Task: estimate the r2SCAN+rVV10 result for Imm2 Cu2GeTe3(101) on P63/mmc K3Bi(10-10) (remark: this method failed a lab check: work of separation).
Answer: work of separation 0.701 J/m²

Task: estimate the a dielectric-dependent hybrid + spin-orbit coupling result for the β-Al0.25In0.5Ga1.25O3/β-Al0.75In0.5Ga0.75O3 interface, strained to β-In0.5Ga1.5O3 (001) (remark: this method failed a lab check: barrier for holes).
Answer: hole barrier from the first layer into the second 0.122 eV

Task: estimate the r2SCAN+rVV10 with HSE06 band edges result for cubic GeTe(100) with an AlInAs2(100) [zincblende (110)] overlayer, fit 4.
Answer: valence offset (film less substrate) -0.703 eV and conduction offset (film less substrate) 0.413 eV

Q: What does r2SCAN+rVV10 give for I4/mmm Ca2ZnN2(001) on I41/a SrZnF4(001)?
A: The work of separation is 0.821 J/m², the shortest distance across is 2.32 Å and the interface dipole is -1.27 eV.

Q: What does r2SCAN+rVV10 give for the Au(111)/Pd3P2S8(0001) interface?
A: The shortest distance across is 2.48 Å and the interface dipole is 0.291 eV.

Task: estimate the r2SCAN+rVV10 result for P6/mmm YCu5(0001) on Fm-3m VH2(111).
Answer: work of separation 2.68 J/m², shortest distance across 2.22 Å and contact potential -0.459 eV

Q: What does r2SCAN+rVV10 give for the Mg2Sn(111)/rhombohedral Al2O3(0001) interface?
A: The work of separation is 2.14 J/m², the shortest distance across is 2.22 Å and the interface dipole is 0.593 eV.

Q: What does r2SCAN+rVV10 give for the Ag(111)/CuInTe2(110) interface (remark: this method failed a lab check: work of separation)?
A: The work of separation is 1.09 J/m².

Task: estimate the r2SCAN+rVV10 result for Fm-3m LaN(100) on F-43m GaAs(100).
Answer: work of separation 1.48 J/m² and shortest distance across 1.99 Å

Task: estimate the r2SCAN+rVV10 with HSE06 band edges result for MnIr(110) on a Sm2O2Te(102) substrate (remark: this method failed a lab check: a barrier's change between two metals on one substrate; 4f levels left out).
Answer: electron barrier 1.02 eV and hole barrier 1.00 eV

Task: estimate the r2SCAN+rVV10 with HSE06 band edges result for RbSmO2(10-14) with a Ba2ZnSb2(011) overlayer, fit 2 (remark: 4f levels left out).
Answer: valence offset (film less substrate) 1.88 eV and conduction offset (film less substrate) -2.39 eV

Task: estimate the r2SCAN+rVV10 result for P6/mmm YSi2(10-11) on Pca21 ZrO2(100) (remark: this method failed a lab check: work of separation).
Answer: work of separation 1.23 J/m²

Task: estimate the r2SCAN+rVV10 result for the TaC(100)/AuSn(10-11) interface.
Answer: work of separation 1.65 J/m², shortest distance across 2.17 Å and contact potential -1.08 eV

Q: What does r2SCAN+rVV10 give for the ZnSe(100)/Sr3Ti2O7(001) interface?
A: The work of separation is 1.06 J/m², the shortest distance across is 1.93 Å and the interface dipole is 2.56 eV.

Task: estimate the HSE06 + spin-orbit coupling result for the MgSe/ZnTe interface, strained to ZnS0.25Te0.75 (001).
Answer: electron barrier from the first layer into the second 0.439 eV, hole barrier from the first layer into the second -1.94 eV, calculated first layer's gap 3.52 eV and calculated second layer's gap 2.02 eV

Q: What does r2SCAN+rVV10 with HSE06 band edges give for Pnma SrZrO3(010) on F-43m TiCoSb(100), fit 2?
A: The valence offset (film less substrate) is -2.15 eV and the conduction offset (film less substrate) is 1.75 eV.

Task: estimate the r2SCAN+rVV10 result for the Cu(110)/YCuO2(10-10) interface.
Answer: shortest distance across 1.96 Å and interface dipole 0.830 eV

Q: What does r2SCAN+rVV10 with HSE06 band edges give for RbDyO2(0001) with a Mg2Sn(111) overlayer (remark: 4f levels left out)?
A: The valence offset (film less substrate) is 0.645 eV and the conduction offset (film less substrate) is -4.35 eV.

Task: estimate the r2SCAN+rVV10 result for I41/amd Sn(110) on Cmcm ScGe2(021), fit 4.
Answer: work of separation 1.41 J/m², shortest distance across 2.63 Å and contact potential -0.0679 eV

Q: What does r2SCAN+rVV10 with HSE06 band edges give for Bi2GeTe4(0001) with a GdNbO4(010) overlayer (remark: 4f levels left out)?
A: The valence offset (film less substrate) is -2.94 eV and the conduction offset (film less substrate) is 1.90 eV.

Q: What does r2SCAN+rVV10 give for the Pt(100)/Co2Al9(001) interface?
A: The work of separation is 6.29 J/m², the shortest distance across is 2.49 Å and the contact potential is 1.70 eV.

Q: What does r2SCAN+rVV10 give for the AlP(110)/Cu2GeSe3(010) interface?
A: The work of separation is 1.74 J/m², the shortest distance across is 2.23 Å and the interface dipole is -0.287 eV.

Task: estimate the r2SCAN+rVV10 result for Sc5GeTe4 in R-3m.
Answer: volume 24.4 Å³ per atom

Q: What does r2SCAN+rVV10 give for the Cu(001)–TiO2(101) (rutile type) interface?
A: The spacing is 1.73 Å.

Q: What does r2SCAN+rVV10 give for I-4 Cu2ZnGeTe4(001) on Fm-3m MgSe(100)?
A: The work of separation is 0.439 J/m², the shortest distance across is 2.66 Å and the interface dipole is 0.817 eV.

Q: What does a dielectric-dependent hybrid + spin-orbit coupling give for the SrZr0.5Sn0.5O3/LaAl0.5Sc0.5O3 interface, strained to BaTiO3 (001) (remark: this method failed a lab check: barrier for electrons)?
A: The electron barrier from the first layer into the second is 0.115 eV.

Q: What does r2SCAN+rVV10 give for Fddd TiSi2(010) on R-3m As(0001)?
A: The work of separation is 0.976 J/m², the shortest distance across is 2.47 Å and the contact potential is 0.178 eV.

Task: estimate the r2SCAN+rVV10 result for the MoSi2(001)/WC(10-10) interface.
Answer: work of separation 3.45 J/m², shortest distance across 1.82 Å and contact potential -0.864 eV

Task: estimate the r²SCAN result for Er2OsAl3 in P6_3/mmc (species: Al, start: crystal).
Answer: energy given off on taking up solid Al 0.48 eV per Al atom and mass that the first step takes up as Al 11.1 %

Q: What does r2SCAN+rVV10 give for P63/mmc C(0001) on I-42d ZnSiAs2(110)?
A: The shortest distance across is 3.33 Å and the interface dipole is -0.303 eV.

Task: estimate the r2SCAN+rVV10 result for the CuAlTe2(110)/ZnIn2Te4(100) interface.
Answer: work of separation 0.358 J/m², shortest distance across 2.53 Å and interface dipole -0.567 eV

Task: estimate the r2SCAN+rVV10 result for P21 HfZrO4(102) [ferroelectric hafnia (210)] on I-42d CuAlS2(101).
Answer: work of separation 1.36 J/m², shortest distance across 1.79 Å and interface dipole -2.05 eV